Simulation summary

- InGaZnO4 (amorphous, low density, 4.75 g/cm³), O atom (bonded to 1 In and 2 Ga; 3.90 Å from the defect) at an O vacancy (charge +2; the missing O was bonded to 1 In and 1 Ga; nearest metals In at 2.4 Å, Ga at 2.5 Å, In at 3.0 Å, Ga at 3.3 Å and Zn at 3.3 Å): r2SCAN (remark: not checked against measurements; a learned potential made the glass; includes a lasting rearrangement of the glass; without the cell's charged background, about 0.2 eV higher per unit of positive charge; with the core hole its sign may differ) initial-state contribution to the O 1s binding energy shift from the average over O atoms in the defect-free film 0.39 eV, O 1s binding energy shift without final-state effects, relative to the same atom in the absence of the defect 0.29 eV